Calculated properties

the reaction Ru(CH2CHCHCH2)(PhEt)(g) + 2 (CH3)3CNH2(g) → Ru(s) + 9 C2H4(g) + 2 HCN(g), PhEt: ethylbenzene by rev-vdW-DF2 (remark: this method missed its lab check, putting depositions too far uphill) -> electronic reaction energy ΔE_r 9.33 eV, Gibbs reaction energy at 200 °C, all gases at 1 bar each 2.15 eV, Gibbs reaction energy at 300 °C, all gases at 1 bar each 0.83 eV, Gibbs reaction energy at 400 °C, all gases at 1 bar each -0.48 eV
isolated Ru atom on H–Si(110) with one H bonded to every outermost Si atom, any adsorbate–surface reaction included by GGA-PBEsol (remark: the same calculation in r2SCAN+rVV10 missed its lab check; it reacts with the surface, and a lower structure may well be missing) -> energy released on adsorbing a free atom from vacuum (positive if exothermic) 6.11 eV
Σ3 (0001) twin boundary in corundum Al2O3 by r²SCAN (remark: not checked against measurements) -> GB energy 0.724 J/m2, excess volume normalized by grain boundary area 0.07 Å
5-layer stack of WS2 in AbA BcB CaC AbA BaB stacking, bottom-up stacking notation, uppercase anions by HSE06 on r²SCAN+rVV10 geometries (remark: not checked against measurements) -> CB edge position (K point) vs. top vacuum level -3.948 eV, fraction of the CBM state localized on layer 1 from the bottom 100 %, fraction of the CBM state localized on layer 2 from the bottom 0.00 %, fraction of the CBM state localized on layer 3 from the bottom 0.00 %, fraction of the CBM state localized on layer 4 from the bottom 0.00 %, fraction of the CBM state localized on layer 5 from the bottom 0.00 %
unsupported 4-cation-layer (010) slab cleaved from ferroelectric o-Hf0.5Zr0.5O2 (Pca21), polar c axis, alternating Hf/Zr planes, 2 × (O → 2 F) per 27 Å² surface cell on each side by PBEsol on r²SCAN+rVV10 geometries (remark: not checked against measurements) -> energy of the parent bulk crystal relative to the bulk monoclinic (P21/c) phase 55.2 meV per cation
(Ca, Ta)-codoped w-AlN with Ca on 33.3% and Ta on 16.7% of cation sites, fully relaxed, single Al24Ca16Ta8N48 SQS, single domain by r²SCAN (remark: not checked against measurements; functionals disagree widely) -> e33 1.97 C/m2
atomic H adsorbed on Mo(110), with half a layer of O in threefold hollows (2×1), coverage 0.89 per nm² by r²SCAN+rVV10 (remark: not checked against measurements) -> E_slab+ads − E_slab − E_ads,free -2.80 eV, binding energy relative to ½ H2 (negative = more stable than ½ H2) -0.47 eV
amorphous In-Zn-O with In:Zn = 1:5, Zn atom (bonded to 4 O; 2.69 Å from the defect) (the higher in coupling of 2 such) at interstitial H (charge -1; as H on metal; nearest metals Zn at 1.6 Å, Zn at 1.7 Å, Zn at 2.7 Å, Zn at 2.7 Å and Zn at 2.8 Å) by r²SCAN (remark: such values missed their lab check; a learned potential made the glass; usually not the lowest form at this charge) -> electric quadrupole interaction constant C_Q(⁶⁷Zn) -14.5 MHz, EFG asymmetry parameter η 0.84